Computed values

Ru at the Σ5 (001) twist grain boundary in fcc Cu, substituting for Cu, 1.56 solute atoms per nm² by r2SCAN => shortest Ru–Cu interatomic distance 2.62 Å, Bader charge on the ruthenium solute -0.14 e, grain boundary expansion relative to the clean boundary, measured along the boundary normal 0.03 Å